MgTi₂O₂(AsO₄)₂ in P2₁/c | HSE | theoretical band gap: 5.12 eV